Q: What does LC-ωPBE-D3(BJ)/SMD//B3LYP-D4 give for the aqueous cleavage of the Si-Si bond of Si(SiH3)(OH)2-SiH3 (a cluster model of silicon) by OH⁻ (no further explicit waters, etchant at 1 mol/L, associative path) (remark: this method missed its lab check; the change with temperature is unreliable; with so few waters the barrier may be far off)?
A: The common logarithm of the transition-state theory (TST) rate per bond per second in 1 molar etchant at 80 °C is 4.4.

Q: What does r2SCAN-D4/SMD//B3LYP-D4 give for the aqueous cleavage of the Al-O bond of Al(OH)2(H2O)-OSi(OH)3 (a cluster model of a silicate of Al) by two HF (3 further explicit waters, etchant at 1 mol/L, its parts already together, a path on which the metal first binds the new group) (remark: this method missed its lab check; the metal has fewer neighbors than in many solids, so may react far more easily than its film; the metal may hold too few waters; ωB97M-V's barriers on metals are below measured ones; forms with a further bridge, which can be much lower, were left out)?
A: The log10 of the Eyring rate constant per bond (s⁻¹) at 25 °C and 1 M preassociated etchant is 5.7.

Task: estimate the LC-ωPBE-D3(BJ)/SMD//B3LYP-D4 result for the aqueous oxidation of the Si-Si bond of Si(OH)3-SiH(SiH3)2 (a cluster model of silicon) by H2O2 (3 further explicit waters, etchant at 1 mol/L, multistep oxidation) (remark: this method missed its lab check; the change with temperature is unreliable).
Answer: common logarithm of the transition-state theory (TST) rate per bond per second in 1 molar etchant at 80 °C -7.4

Q: What does r2SCAN-D4/SMD//B3LYP-D4 give for the cleavage of the Sn–O bond by HCl in water for the Sn(OH)2F-OSn(OH)3 cluster model of SnO2 (3 further explicit waters, etchant at 1 mol/L, its parts already together, a path on which the metal first binds the new group) (remark: this method missed its lab check; the change with temperature is unreliable; the metal has fewer neighbors than in many solids, so may react far more easily than its film; the metal may hold too few waters; ωB97M-V's barriers on metals are below measured ones; forms with a further bridge, which can be much lower, were left out)?
A: The log10 of the Eyring rate constant per bond (s⁻¹) at 80 °C and 1 M preassociated etchant is 5.6.

Q: What does LC-ωPBE-D3(BJ)/SMD//B3LYP-D4 give for the acid-hydrolytic rupture of the Si–N linkage of Si(NH2)2(OH)-NHSiH3 (a molecular model of silicon nitride) by H3O⁺ in aqueous media (2 further explicit waters, etchant at 1 mol/L, associative path) (remark: this method missed its lab check; the change with temperature is unreliable; probably overstates the barrier, as another protonated group would leave first; ωB97M-V's Si-N barriers are far below those from measured etch rates)?
A: The common logarithm of the transition-state theory (TST) rate per bond per second in 1 molar etchant at 80 °C is 4.6 and the common logarithm of the transition-state theory (TST) rate per bond per second in 1 molar etchant at 160 °C is 5.8.

Q: What does LC-ωPBE-D3(BJ)/SMD//B3LYP-D4 give for the wet-etch step in which aqueous HF2⁻ breaks the Si-O bond of the SiO2 cluster model Si(OSiH3)F2-OSiH3 (6 further explicit waters, etchant at 1 mol/L, associative path) (remark: this method missed its lab check; the change with temperature is unreliable)?
A: The common logarithm of the transition-state theory (TST) rate per bond per second in 1 molar etchant at 80 °C is 5.7.

Q: What does DLPNO-CCSD(T)/CBS//B3LYP-D4 plus ωB97M-V/SMD solvation give for Si-O bond breaking by OH⁻ in the water-solvated Si(CH3)(OH)2-OSiH3 cluster model of a low-permittivity organosilicate (2 further explicit waters, etchant at 1 mol/L, associative path) (remark: this method missed its lab check; the change with temperature is unreliable)?
A: The common logarithm of the transition-state theory (TST) rate per bond per second in 1 molar etchant at 80 °C is 4.0.

Task: estimate the r2SCAN-D4/SMD//B3LYP-D4 result for InCl2(H2O)–PH2 + H3O⁺(aq) (In–P acid hydrolysis, InP cluster model) (3 further explicit waters, etchant at 1 mol/L, hydrolysis) (remark: this method missed its lab check; the change with temperature is unreliable; the metal has fewer neighbors than in many solids, so may react far more easily than its film; the metal may hold too few waters; ωB97M-V's barriers on metals are below measured ones).
Answer: common logarithm of the transition-state theory (TST) rate per bond per second in 1 molar etchant at 80 °C 3.6 and common logarithm of the transition-state theory (TST) rate per bond per second in 1 molar etchant at 160 °C 3.5